Computed values

Crystal & Space group & System & Method & Remark & Result \\
\hline
ordered Hf$_{0.5}$Zr$_{0.5}$O$_2$ & Pc & Al-W pair (Al$_{\mathrm{Hf}}$–W$_{\mathrm{Hf}}$), polar orthorhombic phase, Hf and Zr in alternate (001) planes, charge 0, spin 1/2, about C1 symmetry, nucleus: Al with 6 O at 1.89 to 2.13 Å, part of the defect, 3.76 Å from the atom with the most spin & PBEsol on HSE06 geometries & the sign means little, as η is near 1 & aluminum-27 nuclear quadrupole coupling eQV_zz/h 2.80 MHz \\
antiferrodistortive O$_3$SrTi & - & substitutional Mo impurity at the Ti site (Mo$_{\mathrm{Ti}}$), charge 0, spin 1, about C4h symmetry, nucleus: Mo with 6 O at 1.96 to 2.02 Å, part of the defect and with the most spin & r2SCAN on HSE06 geometries & transition-metal guests' couplings missed their lab check; some of the distortion may be the host's own; the orbital term is left out, and may be large & ⁹⁵Mo Fermi contact coupling 67.3 MHz; molybdenum-95 axial hyperfine coupling b (A∥ = a + 2b) -11.3 MHz \\
Ru(0001) with a quarter monolayer of atomic oxygen adsorbed at hcp hollows in a (2×2) arrangement & - & C atom (in C8H20N2Si; bonded to 3 H and C; one of 4 alike) of reacted SiH2(NEt2)2 (split into C8H20N2Si (on O and Ru) and 2 × H (on Ru)), coverage 0.57 per nm² & r2SCAN on r2SCAN+rVV10 geometries & other products may be lower & initial-state Bader charge of C (no core hole) 0.01 e; q$_{Bader}$(C) with the core hole (hole charge included) -1.07 e; change in adsorbate Bader electron population from the ground state to the core-hole state (overestimates electron transfer) 0.31; initial-state ΔBE(C 1s) range across like atoms (max − min) 0.69 eV \\
Ga$_2$O$_3$ with an amorphous structure & - & O atom (neighbours Ga at 1.90 Å (which has 4 O), Ga at 1.94 Å (4 O), Ga at 1.98 Å (5 O); 1.47 Å from the defect) at an O vacancy (charge +2; the missing O was bonded to 4 Ga; nearest metals Ga at 2.1 Å, Ga at 2.1 Å, Ga at 2.3 Å, Ga at 2.4 Å and Ga at 3.1 Å) & r2SCAN ΔSCF & not checked against measurements; a learned potential made the glass; without the cell's charged background, about 0.2 eV higher per unit of positive charge & O 1s BE shift vs. mean O BE of the defect-free film 0.61 eV \\
α-Al$_2$O$_3$ & R$\bar{3}$c & Ca-N pair (Ca$_{\mathrm{Al}}$–N$_{\mathrm{O}}$), charge -1, spin 1/2, about C1 symmetry, nucleus: O with 4 Al at 1.85 to 1.97 Å, 2.63 Å from the atom with the most spin & r2SCAN on HSE06 geometries & in a test radical the isotropic part was over 25% off the all-electron value & ¹⁷O Fermi contact term -12.2 MHz; uniaxial hyperfine constant b of the oxygen-17 nucleus (A∥ = a + 2b) -4.61 MHz \\
cyclo-CCCH$_2$CH$_2$CH(O)CCH$_2$CH adsorption structure on Ir(100) & - & - & rev-vdW-DF2 & - & net Bader charge of the adsorbate -0.93 e; ΔWF on adsorption, 1.19 nm² per adsorbate -1.09 eV; ω$_{max}$ of the adsorbate (harmonic) 3039 cm^-1 \\
Al(C2H5)3Cl* + RuCl3* → Al(C2H5)2Cl* + Ru(C2H5)Cl3* step on the (110) surface of RuAl with mixed Al/Ru termination & - & - & rev-vdW-DF2 & this method missed its lab check; a bond is so stretched that an adsorbate may be little more than its pieces; the barrier may be far too high, as the path may not begin at the reactant's lowest pose; no saddle, as the path falls straight to the products & energy of the highest point on the proposed path relative to the reactants adsorbed separately 0.36 eV \\
amorphous In-Zn oxide (In:Zn = 1:1) & - & O atom (bonded to 1 In and 2 Zn; 3.03 Å from the defect) at interstitial H (charge +1; as a hydroxyl; nearest metals Zn at 2.3 Å, Zn at 2.3 Å, Zn at 2.6 Å, Zn at 2.9 Å and In at 3.0 Å) & r2SCAN & such values missed their lab check; a learned potential made the glass & C_Q(¹⁷O) 3.41 MHz; electric field gradient asymmetry parameter 0.44 \\
4H-SiC & P63mc & B on Si's site next to Ge on Si's site, 4H polytype, charge 0, spin 1/2, on the hexagonal site of Si and the hexagonal site of Si, about C1 symmetry, nucleus: Si with 4 C at 1.86 to 1.89 Å, 1.86 Å from the atom with the most spin, the higher in isotropic coupling's size of 2 such & DD-PBE0 on HSE06 geometries & the isotropic part lacks core polarization & Fermi-contact hyperfine coupling a for silicon-29 24.0 MHz; b(²⁹Si) (A∥ = a + 2b) 0.59 MHz \\
hexagonal VSi$_2$ (vanadium silicide) & P6$_2$22 & P hopping between interstitial positions, on the way P takes a site of Si and pushes that atom out, in the fastest direction, along [001], under 1 bar each of PH3 and H2, as if the solution stayed dilute and no compound formed & r2SCAN+rVV10 + harmonic transition-state theory on rescaled r2SCAN geometries and vibrations & not checked against measurements; one saddle of the network is mostly a move of host atoms, with an assumed prefactor; a lower path may have been missed & log10 permeability in atoms/(m·s) at 100 °C -48.6; log10 permeability in atoms/(m·s) at 400 °C -16.7; log10 permeability in atoms/(m·s) at 800 °C -1.8 \\
cubic intermetallic AuAl$_2$ & Fm$\bar{3}$m & substitutional Rh impurity at the Au site (Rh$_{\mathrm{Au}}$) & PBEsol on r2SCAN geometries & not checked against measurements & solution energy of Rh relative to bulk Rh and bulk Au -0.79 eV \\
Si dangling bond (Si₂Ge back-bonds) near the interface of HfO$_2$/SiO$_2$ with Si$_{0.75}$Ge$_{0.25}$(001) strained to the Si lattice & - & 0.4 Å into the Si0.75Ge0.25 from interface 1, the upper (001) face of Si0.75Ge0.25 against SiO2, total charge 0, reaction: Si• + NH3 → Si-NH2 + H & r2SCAN & one path at one site in one model; the bonds that change differ from those named; the released atom ends up bonded, not free; only H's modes are counted; not checked against measurements & zero-point vibrational energy (ZPVE) correction to the forward barrier height, with H -0.266 eV; zero-point energy of the transition state minus that of the reactant state, with deuterium -0.188 eV; zero-point energy correction to the reverse barrier for hydrogen -0.105 eV; ZPE correction to the reverse activation energy (D) -0.074 eV; ΔZPE of reaction for H -0.161 eV; ZPE correction to the reaction energy (D) -0.114 eV \\
F-43m AlP host with tin incorporated at 1.56% of the aluminum lattice positions (3.8×10²⁰ cm⁻³) & - & periodic array of neutral dopants, at the undoped r2SCAN lattice, no spin-orbit coupling & r2SCAN & not checked against measurements & zone-folding-corrected Fermi velocity ratio v$_F$(doped)/v$_F$(undoped band) 0.98; Fermi-surface spectral weight of the unfolded band 97 %; Sn character of the band at the Fermi surface 4.6 %; host band weight on the substitution site before doping (at the Fermi surface) 0.8 % \\
the reaction Si2H6* → SiH3SiH2* + H* on Si-terminated CoSi2(111) precovered with 1.8 PF3 per nm² & - & 1.12 nm² cell & rev-vdW-DF2 & not checked against measurements; an adsorbed state may be short-lived & energy of reaction with all species adsorbed separately -0.83 eV \\
aqueous [WO(C2HO4)(C2O4)2(H2O)]⁻ & - & pentagonal bipyramidal, singlet, ligand bound by 5 carboxyl O, protonated at carboxyl O; ligand, in any protonation state: oxalate & B3LYP-D4/C-PCM with no outer waters & - & O–H bond length of the H with the most positive partial charge 0.976 angstrom; ZPE 316.6 kJ/mol; coordination number of tungsten 7 \\
polar orthorhombic (Pca21) ZrO$_2$ with Sr on 6.25% of the cation sites and Ta on 12.5% of the cation sites & - & stress-free, one quasi-random Zr26Ta4Sr2O64 cell, uniform polarization reversal with the polar and spacer layers swapping roles & r2SCAN & not checked against measurements & energy of the polarization-reversed state with respect to the starting state, for a fixed dopant arrangement 4.7 meV per formula unit; spontaneous polarization P$_s$ (half the switched charge along c) 44.1 μC cm⁻² \\
cubic Rh & Fm$\bar{3}$m & cleavage along a (111) plane doped with Zr at Rh sites, 4.0 Zr per nm² or 1 per 4 primitive cells of the plane, neutral cell, cut between atomic planes 2.19 Å apart, with Zr on the relaxed surface after cleaving & r2SCAN & r2SCAN probably overstates the clean faces' magnetism & q$_{Bader}$(Zr) 1.65 e; nearest Zr–Rh separation 2.695 angstrom; z(Zr) − z(topmost host atom) 0.20 angstrom \\
triclinic ordered GeSe$_{0.25}$S$_{0.75}$ & P$\bar{1}$ & substitutional Na impurity at the Ge site (Na$_{\mathrm{Ge}}$), an ordered alloy, on the 2i site with 3 S neighbours at a mean 2.44 Å, with the pure elements as reservoirs & HSE06 & not checked against measurements & formation energy (E$_F$ = E$_g$/2) -1.79 eV; favoured charge state with the Fermi energy at the middle of the band gap -1 e; formation energy in the -1 charge state with the Fermi level at the valence band maximum -0.98 eV \\
hafnon (HfO$_4$Si) & - & Al-B pair (Al$_{\mathrm{Si}}$–B$_{\mathrm{Si}}$), charge -1, spin 1/2, about Cs symmetry, nucleus: Al with 4 O at 1.72 to 1.73 Å, part of the defect, 3.2 Å from the atom with the most spin & DD-PBE0 on HSE06 geometries & - & aluminum-27 nuclear quadrupole coupling eQV_zz/h -9.42 MHz; local spin population from Voronoi analysis -0.001 electrons \\
zinc-blende GaAs & F-43m & Sn on Ga's site next to a vacancy of Ga, charge -1, spin 1/2, about C1 symmetry, nucleus: Sn with 4 As at 2.58 to 2.61 Å, part of the defect, 4.6 Å from the atom with the most spin & HSE06 & probably depends on the cell's size; sensitive to the k-mesh; rough, as it's sensitive to the k-mesh; the isotropic part lacks core polarization & smallest-magnitude principal value of the ¹¹⁹Sn hyperfine tensor 9.47 MHz; A(¹¹⁹Sn) principal value (middle in magnitude) 11.8 MHz; largest-magnitude principal value of the ¹¹⁹Sn hyperfine tensor 12.2 MHz \\
Sb on Ta's site in amorphous Ta50Si20N30 & - & mean over sites & PBEsol on r2SCAN geometries & not checked against measurements; a learned potential made the glass; sites were chosen for an easy hop of the host's atom & energy barrier for hopping into an adjacent Ta vacancy 0.35 eV \\
OH-terminated amorphous InGaZnO$_4$ (6.9 OH nm⁻²) & - & N atom (in C6H18N3Ta; bonded to 2 C and Ta; N-C 1.45 Å, N-Ta 1.99 Å; one of 2 alike) of the adsorbed product of the step O-H* + O-Ta(NMe2)4* → (O)2Ta(NMe2)3* + HNMe2 (earlier: Ta(NMe2)5 binds at O-H and loses NMe2 as HNMe2), coverage 0.86 per nm² & PBEsol ΔSCF on r2SCAN+rVV10 geometries & not checked against measurements; one small patch, and a learned potential made the glass; the surface is metastable, as it has a lower form; the product may have lower forms & N 1s binding energy shift with respect to N bonded to 2 C and Ta in gaseous pentakis(dimethylamido)tantalum, average of 5 such atoms 0.36 eV \\
α-cristobalite SiO$_2$(101) with 4.9 Q³ silanols/nm² & - & C atom (in C8H21HfN2; bonded to 3 H and C; one of 4 alike) of the adsorbed product of the step O-Hf(NEt2)3* → O-HfH(NEt2)2* + EtN=CHMe (earlier: Hf(NEt2)4 binds at O-H and loses NEt2 as HNEt2), coverage 0.61 per nm² & PBEsol ΔSCF on r2SCAN+rVV10 geometries & not checked against measurements; the product may have lower forms & core-level C 1s binding-energy shift (relative to C bonded to 3 H and C in gaseous Hf(NEt2)4) 0.05 eV \\
Ga-Zn-O in the amorphous phase (Ga:Zn at. ratio 1:5) & - & O atom (bonded to 4 Zn; 2.83 Å from the defect) at interstitial H (charge -1; as H on metal; nearest metals Zn at 1.6 Å, Zn at 1.8 Å, Zn at 3.0 Å, Zn at 3.0 Å and Zn at 3.2 Å) & r2SCAN & not checked against measurements; a learned potential made the glass; usually not the lowest form at this charge; without the cell's charged background, about 0.2 eV higher per unit of positive charge; with the core hole its sign may differ & initial-state O 1s binding energy relative to the average for oxygen in the defect-free film 0.15 eV; ΔE$_B$(O 1s, initial state) with respect to the same site in the defect-free cell -0.27 eV \\